Relaxed structures from a DFT study of these cases:
- atomic B on the Si-terminated NbSi2(10-12) surface; 1.0 B atoms/nm²
- subsurface interstitial B under the Si-terminated NbSi2(10-12) surface; 1.0 B atoms/nm²
- inward diffusion of B at the Si-terminated NbSi2(10-12) surface; 1.0 B atoms/nm²
- outward diffusion of B at the Si-terminated NbSi2(10-12) surface; 1.0 B atoms/nm²
- the transition state for diffusion of B into the Si-terminated NbSi2(10-12) surface; 1.0 B atoms/nm²

They can include metastable forms, forms that only their symmetry keeps from distorting, and reference structures, such as a clean host or a free molecule. Many lattices were held, and may come from another functional. Learned potentials proposed many of the starting structures, and made any amorphous part.

A slab (1 B, 24 Nb and 52 Si atoms), relaxed in rev-vdW-DF2 with the first 24 atoms held:
77
Lattice="9.6135 0 0 0 10.6258 0 0 0 23.9" pbc="T T F"
Si 1.15 6.619 5.537
Si 5.957 6.619 5.537
Si 3.553 10.208 5.5
Si 8.36 10.208 5.5
Si 2.403 2.51 5.987
Si 7.21 2.51 5.987
Si 3.657 5.579 6.362
Si 8.464 5.579 6.362
Nb 1.202 9.098 6.381
Nb 6.008 9.098 6.381
Nb 0 1.47 6.812
Nb 4.807 1.47 6.812
Nb 1.202 4.468 7.243
Nb 6.008 4.468 7.243
Si 3.657 7.987 7.262
Si 8.464 7.987 7.262
Si 2.403 0.43 7.637
Si 7.21 0.43 7.637
Si 3.553 3.358 8.124
Si 8.36 3.358 8.124
Si 1.15 6.947 8.087
Si 5.957 6.947 8.087
Si 0 9.874 8.573
Si 4.807 9.874 8.573
Si 1.253 2.303 8.931
Si 6.064 2.303 8.91
Nb 3.59 5.832 8.976
Nb 8.401 5.834 8.98
Nb 2.388 8.823 9.416
Nb 7.198 8.824 9.422
Nb 3.599 1.199 9.842
Nb 8.404 1.199 9.845
Si 1.234 4.72 9.827
Si 6.057 4.715 9.821
Si 4.798 7.803 10.212
Si 9.601 7.805 10.224
Si 1.131 0.092 10.736
Si 5.939 0.085 10.729
Si 3.533 3.689 10.671
Si 8.368 3.691 10.689
Si 2.37 6.624 11.142
Si 7.186 6.619 11.153
Nb 6.038 2.564 11.52
Nb 1.188 2.582 11.563
Si 3.649 9.671 11.563
Si 8.459 9.693 11.574
Nb 4.799 5.611 11.954
Nb 9.609 5.605 11.983
Si 3.62 1.444 12.441
Nb 1.179 8.569 12.424
Nb 5.982 8.576 12.423
Si 8.459 1.477 12.466
Si 2.355 4.562 12.798
Si 7.205 4.567 12.8
Si 3.529 7.451 13.271
Si 8.335 7.472 13.272
Si 1.187 0.401 13.382
Si 5.988 0.401 13.355
Si 4.714 3.426 13.438
Si 9.584 3.328 13.81
Nb 3.58 9.908 14.145
Nb 8.384 9.932 14.164
Si 1.204 6.483 14.299
Si 5.976 6.458 14.263
Nb 7.125 2.368 14.545
Nb 2.447 2.386 14.562
Nb 3.625 5.242 14.953
Nb 8.412 5.319 14.963
Si 6.046 8.899 15.071
Si 1.218 8.961 15.063
Si 0.029 1.352 15.33
Si 4.842 1.131 15.431
B 4.747 3.133 15.403
Si 1.148 4.421 15.704
Si 3.977 7.699 15.672
Si 8.722 7.752 15.674
Si 6.119 4.54 15.861

A slab (1 B, 24 Nb and 52 Si atoms), relaxed in rev-vdW-DF2 with the first 24 atoms held:
77
Lattice="9.6135 0 0 0 10.6258 0 0 0 23.9" pbc="T T F"
Si 1.15 6.619 5.537
Si 5.957 6.619 5.537
Si 3.553 10.208 5.5
Si 8.36 10.208 5.5
Si 2.403 2.51 5.987
Si 7.21 2.51 5.987
Si 3.657 5.579 6.362
Si 8.464 5.579 6.362
Nb 1.202 9.098 6.381
Nb 6.008 9.098 6.381
Nb 0 1.47 6.812
Nb 4.807 1.47 6.812
Nb 1.202 4.468 7.243
Nb 6.008 4.468 7.243
Si 3.657 7.987 7.262
Si 8.464 7.987 7.262
Si 2.403 0.43 7.637
Si 7.21 0.43 7.637
Si 3.553 3.358 8.124
Si 8.36 3.358 8.124
Si 1.15 6.947 8.087
Si 5.957 6.947 8.087
Si 0 9.874 8.573
Si 4.807 9.874 8.573
Si 1.258 2.317 8.925
Si 6.06 2.309 8.935
Nb 3.595 5.835 8.978
Nb 8.4 5.837 8.98
Nb 2.4 8.816 9.418
Nb 7.2 8.826 9.418
Nb 3.605 1.201 9.83
Nb 8.404 1.197 9.842
Si 1.241 4.732 9.822
Si 6.05 4.721 9.83
Si 4.8 7.803 10.219
Si 9.605 7.804 10.222
Si 1.16 0.108 10.627
Si 5.946 0.097 10.738
Si 3.553 3.696 10.691
Si 8.36 3.692 10.699
Si 2.384 6.611 11.158
Si 7.191 6.624 11.16
Nb 1.203 2.587 11.562
Nb 6.008 2.591 11.567
Si 3.649 9.692 11.581
Si 8.449 9.688 11.582
Nb 4.805 5.606 11.984
Nb 9.608 5.614 11.965
Si 3.69 1.474 12.43
Si 8.448 1.483 12.449
Nb 1.192 8.565 12.41
Nb 5.994 8.571 12.407
Si 2.393 4.565 12.805
Si 7.192 4.573 12.807
Si 1.089 0.447 13.051
Si 3.546 7.494 13.262
Si 8.346 7.492 13.297
Si 5.998 0.376 13.395
Si 4.774 3.349 13.804
Si 9.612 3.367 13.767
Nb 3.507 9.987 14.203
Nb 8.495 9.965 14.198
Si 1.187 6.426 14.257
Si 5.993 6.501 14.293
Nb 2.374 2.256 14.527
Nb 7.198 2.373 14.525
Nb 8.425 5.312 14.94
Nb 3.596 5.329 14.953
Si 5.98 8.981 15.034
B 1.27 0.242 15.072
Si 1.237 8.823 15.112
Si 4.881 1.392 15.352
Si 9.498 1.619 15.545
Si 1.187 4.358 15.705
Si 5.97 4.437 15.701
Si 8.719 7.724 15.716
Si 3.674 7.764 15.686

A slab (1 B, 24 Nb and 52 Si atoms), relaxed in rev-vdW-DF2 with the first 24 atoms held:
77
Lattice="9.6135 0 0 0 10.6258 0 0 0 23.9" pbc="T T F"
Si 1.15 6.619 5.537
Si 5.957 6.619 5.537
Si 3.553 10.208 5.5
Si 8.36 10.208 5.5
Si 2.403 2.51 5.987
Si 7.21 2.51 5.987
Si 3.657 5.579 6.362
Si 8.464 5.579 6.362
Nb 1.202 9.098 6.381
Nb 6.008 9.098 6.381
Nb 0 1.47 6.812
Nb 4.807 1.47 6.812
Nb 1.202 4.468 7.243
Nb 6.008 4.468 7.243
Si 3.657 7.987 7.262
Si 8.464 7.987 7.262
Si 2.403 0.43 7.637
Si 7.21 0.43 7.637
Si 3.553 3.358 8.124
Si 8.36 3.358 8.124
Si 1.15 6.947 8.087
Si 5.957 6.947 8.087
Si 0 9.874 8.573
Si 4.807 9.874 8.573
Si 1.254 2.304 8.93
Si 6.056 2.299 8.931
Nb 3.597 5.836 8.982
Nb 8.403 5.833 8.979
Nb 2.394 8.822 9.422
Nb 7.198 8.823 9.418
Nb 3.598 1.195 9.838
Nb 8.401 1.197 9.834
Si 1.25 4.713 9.815
Si 6.044 4.706 9.825
Si 0 7.808 10.211
Si 4.803 7.813 10.234
Si 1.146 0.104 10.71
Si 5.945 0.091 10.728
Si 3.552 3.688 10.694
Si 8.341 3.684 10.681
Si 7.161 6.619 11.126
Si 2.372 6.62 11.153
Si 8.457 9.724 11.549
Nb 1.189 2.591 11.559
Nb 6 2.585 11.563
Si 3.664 9.691 11.575
Nb 0.005 5.56 11.957
Nb 4.8 5.615 11.966
Si 3.652 1.488 12.437
Si 8.462 1.486 12.443
Nb 1.193 8.587 12.432
Nb 6.007 8.57 12.452
Si 2.4 4.547 12.798
Si 7.18 4.546 12.8
Si 8.472 7.506 13.044
Si 1.149 0.441 13.277
Si 5.966 0.423 13.31
Si 3.518 7.469 13.275
Si 4.788 3.334 13.805
Si 9.578 3.346 13.803
Si 1.185 6.475 14.247
Nb 3.572 9.921 14.174
Nb 8.348 9.902 14.157
Si 5.872 6.336 14.306
Nb 2.379 2.349 14.512
Nb 7.204 2.328 14.533
B 7.337 7.688 14.691
Nb 8.357 5.388 14.907
Nb 3.579 5.297 14.973
Si 1.169 9.221 15.107
Si 5.948 9.243 15.151
Si 0.064 1.278 15.326
Si 4.843 1.343 15.334
Si 5.951 4.308 15.744
Si 1.135 4.406 15.675
Si 3.838 7.726 15.671
Si 9.168 7.633 15.863

A slab (1 B, 24 Nb and 52 Si atoms), relaxed in rev-vdW-DF2 with the first 24 atoms held:
77
Lattice="9.6135 0 0 0 10.6258 0 0 0 23.9" pbc="T T F"
Si 1.15 6.619 5.537
Si 5.957 6.619 5.537
Si 3.553 10.208 5.5
Si 8.36 10.208 5.5
Si 2.403 2.51 5.987
Si 7.21 2.51 5.987
Si 3.657 5.579 6.362
Si 8.464 5.579 6.362
Nb 1.202 9.098 6.381
Nb 6.008 9.098 6.381
Nb 0 1.47 6.812
Nb 4.807 1.47 6.812
Nb 1.202 4.468 7.243
Nb 6.008 4.468 7.243
Si 3.657 7.987 7.262
Si 8.464 7.987 7.262
Si 2.403 0.43 7.637
Si 7.21 0.43 7.637
Si 3.553 3.358 8.124
Si 8.36 3.358 8.124
Si 1.15 6.947 8.087
Si 5.957 6.947 8.087
Si 0 9.874 8.573
Si 4.807 9.874 8.573
Si 1.264 2.313 8.944
Si 6.061 2.308 8.928
Nb 3.593 5.833 8.982
Nb 8.401 5.834 8.977
Nb 2.394 8.824 9.42
Nb 7.201 8.828 9.416
Nb 3.599 1.204 9.837
Nb 8.416 1.203 9.808
Si 1.247 4.712 9.838
Si 6.048 4.727 9.826
Si 0.002 7.8 10.21
Si 4.798 7.802 10.216
Si 1.148 0.106 10.69
Si 5.929 0.095 10.722
Si 3.543 3.697 10.698
Si 8.367 3.698 10.702
Si 2.388 6.624 11.151
Si 7.191 6.627 11.156
Nb 1.204 2.569 11.612
Nb 6.007 2.604 11.559
Si 8.458 9.647 11.557
Si 3.667 9.688 11.568
Nb 0 5.626 11.969
Nb 4.809 5.617 11.976
Si 8.242 1.391 12.288
Si 3.71 1.496 12.443
Nb 1.176 8.561 12.426
Nb 5.984 8.578 12.407
Si 2.407 4.597 12.795
Si 7.195 4.58 12.81
Si 1.388 0.312 13.226
Si 3.525 7.476 13.291
Si 8.331 7.481 13.3
Si 5.964 0.393 13.383
B 9.554 1.609 13.796
Si 4.811 3.356 13.814
Si 0.065 3.615 13.833
Nb 8.432 10.005 14.131
Nb 3.616 9.944 14.18
Si 1.191 6.482 14.297
Si 5.983 6.507 14.309
Nb 2.371 2.382 14.477
Nb 7.235 2.361 14.477
Nb 3.609 5.32 14.954
Nb 8.389 5.376 14.977
Si 6.069 8.992 15.047
Si 1.211 9.049 15.089
Si 4.884 1.389 15.35
Si 0.452 0.889 15.678
Si 5.997 4.402 15.7
Si 3.99 7.742 15.687
Si 8.815 7.785 15.697
Si 1.193 4.456 15.79

A slab (1 B, 24 Nb and 52 Si atoms), relaxed in rev-vdW-DF2 with the first 24 atoms held:
77
Lattice="9.6135 0 0 0 10.6258 0 0 0 23.9" pbc="T T F"
Si 1.15 6.619 5.537
Si 5.957 6.619 5.537
Si 3.553 10.208 5.5
Si 8.36 10.208 5.5
Si 2.403 2.51 5.987
Si 7.21 2.51 5.987
Si 3.657 5.579 6.362
Si 8.464 5.579 6.362
Nb 1.202 9.098 6.381
Nb 6.008 9.098 6.381
Nb 0 1.47 6.812
Nb 4.807 1.47 6.812
Nb 1.202 4.468 7.243
Nb 6.008 4.468 7.243
Si 3.657 7.987 7.262
Si 8.464 7.987 7.262
Si 2.403 0.43 7.637
Si 7.21 0.43 7.637
Si 3.553 3.358 8.124
Si 8.36 3.358 8.124
Si 1.15 6.947 8.087
Si 5.957 6.947 8.087
Si 0 9.874 8.573
Si 4.807 9.874 8.573
Si 1.26 2.289 8.92
Si 6.069 2.306 8.933
Nb 3.617 5.818 8.966
Nb 8.396 5.835 8.984
Nb 2.394 8.832 9.414
Nb 7.197 8.823 9.424
Nb 3.593 1.198 9.843
Nb 8.409 1.201 9.844
Si 1.216 4.689 9.821
Si 6.056 4.72 9.838
Si 4.796 7.809 10.224
Si 9.584 7.819 10.227
Si 1.139 0.075 10.743
Si 5.948 0.109 10.728
Si 3.577 3.684 10.666
Si 8.359 3.702 10.705
Si 2.281 6.664 10.918
Si 7.186 6.609 11.171
Nb 1.179 2.565 11.538
Nb 6.01 2.597 11.567
Si 3.65 9.698 11.576
Si 8.464 9.701 11.572
Nb 0.025 5.617 11.992
Nb 4.779 5.61 11.989
Nb 6.01 8.593 12.405
Si 3.683 1.466 12.453
Si 8.468 1.489 12.452
Nb 1.187 8.537 12.456
Si 2.481 4.284 12.809
Si 7.195 4.58 12.807
B 2.314 6.285 12.908
Si 1.172 0.397 13.349
Si 8.35 7.472 13.271
Si 5.989 0.414 13.364
Si 3.754 7.615 13.375
Si 4.814 3.342 13.826
Si 9.605 3.361 13.795
Nb 8.395 9.931 14.154
Nb 3.581 9.976 14.19
Si 6.009 6.518 14.342
Nb 2.404 2.328 14.549
Nb 7.212 2.368 14.527
Si 1.1 6.599 14.622
Nb 3.57 5.371 14.886
Nb 8.401 5.323 14.969
Si 1.18 9.017 15.086
Si 5.998 8.979 15.052
Si 0.036 1.353 15.314
Si 4.883 1.358 15.356
Si 1.169 4.368 15.711
Si 5.963 4.434 15.699
Si 8.477 7.775 15.696
Si 3.813 7.783 15.775

A slab (1 B, 24 Nb and 52 Si atoms), relaxed in rev-vdW-DF2 with the first 24 atoms held:
77
Lattice="9.6135 0 0 0 10.6258 0 0 0 23.9" pbc="T T F"
Si 1.15 6.619 5.537
Si 5.957 6.619 5.537
Si 3.553 10.208 5.5
Si 8.36 10.208 5.5
Si 2.403 2.51 5.987
Si 7.21 2.51 5.987
Si 3.657 5.579 6.362
Si 8.464 5.579 6.362
Nb 1.202 9.098 6.381
Nb 6.008 9.098 6.381
Nb 0 1.47 6.812
Nb 4.807 1.47 6.812
Nb 1.202 4.468 7.243
Nb 6.008 4.468 7.243
Si 3.657 7.987 7.262
Si 8.464 7.987 7.262
Si 2.403 0.43 7.637
Si 7.21 0.43 7.637
Si 3.553 3.358 8.124
Si 8.36 3.358 8.124
Si 1.15 6.947 8.087
Si 5.957 6.947 8.087
Si 0 9.874 8.573
Si 4.807 9.874 8.573
Si 1.271 2.303 8.934
Si 6.065 2.336 8.923
Nb 3.588 5.842 8.982
Nb 8.392 5.835 8.985
Nb 2.382 8.827 9.397
Nb 7.208 8.799 9.417
Nb 8.421 1.212 9.836
Si 1.227 4.721 9.827
Si 6.047 4.721 9.838
Nb 3.614 1.192 9.856
Si 4.815 7.784 10.216
Si 9.598 7.809 10.222
Si 6.093 0.167 10.499
Si 1.132 0.108 10.737
Si 3.542 3.713 10.686
Si 8.344 3.697 10.707
Si 2.371 6.604 11.161
Si 7.179 6.624 11.168
Nb 1.18 2.602 11.569
Nb 5.975 2.575 11.583
Si 3.524 9.467 11.553
Si 8.448 9.706 11.586
Nb 4.805 5.615 11.981
Nb 9.608 5.619 11.982
B 4.877 0.269 12.095
Nb 1.166 8.584 12.412
Nb 5.962 8.616 12.408
Si 8.444 1.499 12.47
Si 3.542 1.747 12.467
Si 2.378 4.589 12.821
Si 7.192 4.564 12.804
Si 3.52 7.454 13.303
Si 8.316 7.474 13.28
Si 1.184 0.416 13.372
Si 6.053 0.308 13.811
Si 4.823 3.381 13.848
Si 9.612 3.362 13.823
Nb 3.614 9.954 14.112
Nb 8.418 9.933 14.182
Si 1.167 6.5 14.315
Si 5.992 6.462 14.273
Nb 2.389 2.378 14.588
Nb 7.218 2.4 14.575
Nb 3.596 5.339 14.966
Nb 8.401 5.33 14.953
Si 1.242 8.971 15.04
Si 6.046 8.826 15.097
Si 0.038 1.358 15.341
Si 4.761 1.482 15.454
Si 1.161 4.444 15.724
Si 5.972 4.449 15.749
Si 3.828 7.792 15.698
Si 8.7 7.751 15.69

A slab (1 B, 24 Nb and 52 Si atoms), relaxed in rev-vdW-DF2 with the first 24 atoms held:
77
Lattice="9.6135 0 0 0 10.6258 0 0 0 23.9" pbc="T T F"
Si 1.15 6.619 5.537
Si 5.957 6.619 5.537
Si 3.553 10.208 5.5
Si 8.36 10.208 5.5
Si 2.403 2.51 5.987
Si 7.21 2.51 5.987
Si 3.657 5.579 6.362
Si 8.464 5.579 6.362
Nb 1.202 9.098 6.381
Nb 6.008 9.098 6.381
Nb 0 1.47 6.812
Nb 4.807 1.47 6.812
Nb 1.202 4.468 7.243
Nb 6.008 4.468 7.243
Si 3.657 7.987 7.262
Si 8.464 7.987 7.262
Si 2.403 0.43 7.637
Si 7.21 0.43 7.637
Si 3.553 3.358 8.124
Si 8.36 3.358 8.124
Si 1.15 6.947 8.087
Si 5.957 6.947 8.087
Si 0 9.874 8.573
Si 4.807 9.874 8.573
Si 1.253 2.26 8.941
Si 6.083 2.302 8.925
Nb 3.585 5.815 9.019
Nb 8.388 5.847 8.981
Nb 2.391 8.845 9.415
Nb 7.203 8.828 9.422
Si 1.009 4.634 9.712
Nb 3.587 1.169 9.843
Nb 8.402 1.204 9.844
Si 6.078 4.738 9.833
Si 4.82 7.816 10.216
Si 9.606 7.816 10.235
Si 3.808 3.565 10.601
Si 1.13 0.112 10.749
Si 5.946 0.105 10.734
Si 8.351 3.697 10.73
B 2.41 4.901 11.141
Si 7.202 6.619 11.179
Si 2.492 6.905 11.183
Nb 1.22 2.637 11.565
Nb 6.034 2.591 11.584
Si 3.667 9.713 11.584
Si 8.45 9.706 11.572
Nb 0.052 5.616 12.001
Nb 4.784 5.621 11.981
Nb 5.994 8.577 12.419
Si 3.676 1.494 12.471
Si 8.495 1.493 12.454
Nb 1.155 8.607 12.461
Si 7.194 4.585 12.83
Si 2.253 4.529 13.128
Si 3.552 7.473 13.347
Si 8.34 7.465 13.297
Si 1.178 0.433 13.355
Si 5.982 0.406 13.369
Si 4.802 3.354 13.84
Si 9.6 3.333 13.854
Nb 8.394 9.941 14.146
Nb 3.579 9.942 14.162
Si 5.996 6.493 14.313
Si 1.171 6.514 14.377
Nb 7.214 2.352 14.53
Nb 2.408 2.333 14.573
Nb 3.629 5.346 15.02
Nb 8.412 5.324 14.968
Si 6.026 8.977 15.045
Si 1.201 9.013 15.093
Si 4.875 1.346 15.35
Si 0.064 1.305 15.359
Si 6.005 4.42 15.723
Si 3.897 7.786 15.728
Si 8.701 7.764 15.7
Si 1.164 4.399 15.773

A slab (1 B, 24 Nb and 52 Si atoms), relaxed in rev-vdW-DF2 with the first 24 atoms held:
77
Lattice="9.6135 0 0 0 10.6258 0 0 0 23.9" pbc="T T F"
Si 1.15 6.619 5.537
Si 5.957 6.619 5.537
Si 3.553 10.208 5.5
Si 8.36 10.208 5.5
Si 2.403 2.51 5.987
Si 7.21 2.51 5.987
Si 3.657 5.579 6.362
Si 8.464 5.579 6.362
Nb 1.202 9.098 6.381
Nb 6.008 9.098 6.381
Nb 0 1.47 6.812
Nb 4.807 1.47 6.812
Nb 1.202 4.468 7.243
Nb 6.008 4.468 7.243
Si 3.657 7.987 7.262
Si 8.464 7.987 7.262
Si 2.403 0.43 7.637
Si 7.21 0.43 7.637
Si 3.553 3.358 8.124
Si 8.36 3.358 8.124
Si 1.15 6.947 8.087
Si 5.957 6.947 8.087
Si 0 9.874 8.573
Si 4.807 9.874 8.573
Si 1.258 2.301 8.93
Si 6.06 2.305 8.928
Nb 3.601 5.833 8.967
Nb 8.401 5.836 8.981
Nb 2.391 8.826 9.412
Nb 7.199 8.823 9.421
Nb 3.601 1.198 9.837
Nb 8.397 1.197 9.843
Si 1.239 4.71 9.822
Si 6.061 4.712 9.82
Si 4.802 7.803 10.24
Si 9.598 7.812 10.227
Si 1.135 0.103 10.721
Si 5.946 0.081 10.722
Si 3.55 3.691 10.683
Si 8.373 3.695 10.685
Si 2.345 6.611 11.097
Si 7.172 6.632 11.153
Nb 1.211 2.593 11.561
Nb 6.02 2.581 11.557
Si 3.64 9.709 11.552
Si 8.44 9.692 11.584
Nb 4.806 5.585 11.947
Nb 9.607 5.62 11.976
Si 3.673 1.497 12.441
Si 8.485 1.489 12.436
Nb 1.187 8.585 12.423
Nb 5.941 8.564 12.513
Si 7.23 4.539 12.783
Si 2.396 4.569 12.809
Si 3.475 7.43 13.162
Si 1.198 0.43 13.306
Si 5.987 0.464 13.268
Si 8.288 7.47 13.294
Si 0.013 3.339 13.805
Si 4.809 3.362 13.803
Nb 3.589 9.906 14.134
Si 6.059 6.373 14.224
Nb 8.409 9.934 14.177
Si 1.161 6.504 14.273
Nb 2.421 2.351 14.517
Nb 7.219 2.36 14.521
B 4.741 7.884 14.805
Nb 3.634 5.389 14.944
Nb 8.434 5.305 14.957
Si 1.143 9.093 15.057
Si 6.031 9.454 15.211
Si 0.091 1.338 15.335
Si 4.9 1.27 15.359
Si 1.212 4.38 15.686
Si 5.991 4.389 15.724
Si 8.716 7.717 15.688
Si 2.94 7.677 15.868

A slab (1 B, 24 Nb and 52 Si atoms), relaxed in rev-vdW-DF2 with the first 24 atoms held:
77
Lattice="9.6135 0 0 0 10.6258 0 0 0 23.9" pbc="T T F"
Si 1.15 6.619 5.537
Si 5.957 6.619 5.537
Si 3.553 10.208 5.5
Si 8.36 10.208 5.5
Si 2.403 2.51 5.987
Si 7.21 2.51 5.987
Si 3.657 5.579 6.362
Si 8.464 5.579 6.362
Nb 1.202 9.098 6.381
Nb 6.008 9.098 6.381
Nb 0 1.47 6.812
Nb 4.807 1.47 6.812
Nb 1.202 4.468 7.243
Nb 6.008 4.468 7.243
Si 3.657 7.987 7.262
Si 8.464 7.987 7.262
Si 2.403 0.43 7.637
Si 7.21 0.43 7.637
Si 3.553 3.358 8.124
Si 8.36 3.358 8.124
Si 1.15 6.947 8.087
Si 5.957 6.947 8.087
Si 0 9.874 8.573
Si 4.807 9.874 8.573
Si 1.253 2.305 8.928
Si 6.064 2.301 8.93
Nb 3.594 5.837 8.981
Nb 8.408 5.834 8.967
Nb 2.392 8.823 9.421
Nb 7.197 8.826 9.413
Nb 3.59 1.198 9.843
Nb 8.408 1.198 9.837
Si 1.254 4.713 9.82
Si 6.045 4.71 9.822
Si 4.792 7.813 10.228
Si 9.609 7.804 10.241
Si 1.139 0.081 10.721
Si 5.942 0.104 10.721
Si 3.567 3.695 10.685
Si 8.357 3.692 10.683
Si 7.151 6.612 11.096
Si 2.365 6.633 11.153
Nb 1.214 2.581 11.557
Nb 6.017 2.594 11.561
Si 3.633 9.692 11.585
Si 8.447 9.71 11.552
Nb 9.612 5.585 11.946
Nb 4.801 5.62 11.976
Si 3.678 1.49 12.436
Si 8.48 1.498 12.441
Nb 5.994 8.586 12.426
Nb 1.135 8.565 12.514
Si 2.423 4.54 12.783
Si 7.204 4.57 12.808
Si 8.281 7.43 13.161
Si 6.004 0.433 13.303
Si 1.18 0.466 13.267
Si 3.48 7.471 13.297
Si 4.82 3.339 13.805
Si 0.003 3.362 13.802
Nb 8.396 9.907 14.135
Si 1.252 6.373 14.222
Nb 3.602 9.936 14.177
Si 5.965 6.502 14.271
Nb 2.411 2.361 14.521
Nb 7.228 2.352 14.515
B 9.551 7.888 14.801
Nb 8.44 5.388 14.944
Nb 3.628 5.305 14.957
Si 5.951 9.104 15.062
Si 1.225 9.463 15.211
Si 4.9 1.337 15.335
Si 0.093 1.274 15.361
Si 1.183 4.391 15.724
Si 6.019 4.38 15.687
Si 3.922 7.716 15.689
Si 7.748 7.678 15.857

A slab (1 B, 24 Nb and 52 Si atoms), relaxed in rev-vdW-DF2 with the first 24 atoms held:
77
Lattice="9.6135 0 0 0 10.6258 0 0 0 23.9" pbc="T T F"
Si 1.15 6.619 5.537
Si 5.957 6.619 5.537
Si 3.553 10.208 5.5
Si 8.36 10.208 5.5
Si 2.403 2.51 5.987
Si 7.21 2.51 5.987
Si 3.657 5.579 6.362
Si 8.464 5.579 6.362
Nb 1.202 9.098 6.381
Nb 6.008 9.098 6.381
Nb 0 1.47 6.812
Nb 4.807 1.47 6.812
Nb 1.202 4.468 7.243
Nb 6.008 4.468 7.243
Si 3.657 7.987 7.262
Si 8.464 7.987 7.262
Si 2.403 0.43 7.637
Si 7.21 0.43 7.637
Si 3.553 3.358 8.124
Si 8.36 3.358 8.124
Si 1.15 6.947 8.087
Si 5.957 6.947 8.087
Si 0 9.874 8.573
Si 4.807 9.874 8.573
Si 1.251 2.302 8.938
Si 6.056 2.301 8.932
Nb 3.598 5.832 8.972
Nb 8.402 5.831 8.976
Nb 2.39 8.829 9.42
Nb 7.198 8.827 9.418
Nb 3.596 1.197 9.843
Nb 8.402 1.195 9.84
Si 1.255 4.71 9.817
Si 6.052 4.712 9.825
Si 4.795 7.807 10.216
Si 9.605 7.806 10.228
Si 1.139 0.11 10.731
Si 5.944 0.101 10.727
Si 3.557 3.684 10.674
Si 8.344 3.674 10.686
Si 2.381 6.637 11.124
Si 7.176 6.624 11.136
Nb 1.187 2.594 11.579
Nb 5.998 2.582 11.563
Si 3.664 9.705 11.574
Si 8.462 9.709 11.572
Nb 9.593 5.583 11.928
Nb 4.801 5.604 11.96
Si 8.466 1.496 12.449
Nb 1.205 8.601 12.429
Nb 5.994 8.575 12.406
Si 3.652 1.49 12.469
Si 2.436 4.518 12.775
Si 7.186 4.552 12.788
Si 8.353 7.477 13.203
Si 5.984 0.396 13.342
Si 3.562 7.478 13.276
Si 1.202 0.412 13.388
Si 4.813 3.341 13.811
Si 9.595 3.364 13.84
Si 1.326 6.43 13.93
Nb 3.556 9.908 14.179
Nb 8.416 9.916 14.169
Si 5.989 6.483 14.264
Nb 7.202 2.341 14.523
Nb 2.381 2.407 14.567
Nb 3.641 5.319 14.928
Nb 8.418 5.358 14.925
Si 6.007 8.979 15.02
Si 1.157 8.696 15.169
Si 0.042 1.337 15.328
Si 4.85 1.318 15.324
Si 8.402 7.769 15.636
Si 5.999 4.414 15.692
Si 4.008 7.744 15.702
Si 1.241 4.602 15.787
B 0.598 6.61 15.806

A slab (1 B, 24 Nb and 52 Si atoms), relaxed in rev-vdW-DF2 with the first 24 atoms held:
77
Lattice="9.6135 0 0 0 10.6258 0 0 0 23.9" pbc="T T F"
Si 1.15 6.619 5.537
Si 5.957 6.619 5.537
Si 3.553 10.208 5.5
Si 8.36 10.208 5.5
Si 2.403 2.51 5.987
Si 7.21 2.51 5.987
Si 3.657 5.579 6.362
Si 8.464 5.579 6.362
Nb 1.202 9.098 6.381
Nb 6.008 9.098 6.381
Nb 0 1.47 6.812
Nb 4.807 1.47 6.812
Nb 1.202 4.468 7.243
Nb 6.008 4.468 7.243
Si 3.657 7.987 7.262
Si 8.464 7.987 7.262
Si 2.403 0.43 7.637
Si 7.21 0.43 7.637
Si 3.553 3.358 8.124
Si 8.36 3.358 8.124
Si 1.15 6.947 8.087
Si 5.957 6.947 8.087
Si 0 9.874 8.573
Si 4.807 9.874 8.573
Si 1.255 2.308 8.933
Si 6.06 2.305 8.929
Nb 3.593 5.837 8.975
Nb 8.407 5.834 8.973
Nb 2.391 8.824 9.414
Nb 7.199 8.824 9.419
Nb 3.602 1.202 9.834
Nb 8.405 1.199 9.831
Si 1.251 4.723 9.826
Si 6.056 4.717 9.823
Si 4.787 7.798 10.221
Si 9.61 7.804 10.234
Si 1.138 0.093 10.733
Si 5.941 0.099 10.732
Si 3.554 3.696 10.692
Si 8.364 3.693 10.686
Si 7.196 6.611 11.146
Si 2.395 6.633 11.163
Nb 6.008 2.589 11.547
Nb 1.208 2.587 11.56
Si 3.642 9.686 11.555
Si 8.454 9.704 11.556
Nb 0.005 5.592 11.974
Nb 4.807 5.606 11.973
Si 3.643 1.497 12.43
Si 8.473 1.487 12.426
Nb 5.987 8.549 12.401
Nb 1.178 8.575 12.447
Si 2.392 4.556 12.809
Si 7.205 4.564 12.793
Si 8.36 7.47 13.233
Si 1.175 0.4 13.329
Si 5.992 0.383 13.329
Si 3.512 7.443 13.353
Si 0.009 3.342 13.798
Si 4.814 3.345 13.789
Nb 8.361 9.931 14.133
Si 6.035 6.423 14.217
Nb 3.581 9.928 14.166
Si 1.218 6.45 14.272
Nb 2.406 2.334 14.522
Nb 7.217 2.356 14.498
Nb 3.63 5.291 14.943
Nb 8.417 5.302 14.939
Si 5.979 8.873 15.03
Si 0.883 8.852 15.122
Si 0.026 1.327 15.291
Si 4.894 1.331 15.289
Si 1.184 4.4 15.701
Si 5.995 4.396 15.707
Si 8.201 7.734 15.657
Si 3.996 7.738 15.877
B 2.576 9.075 15.979
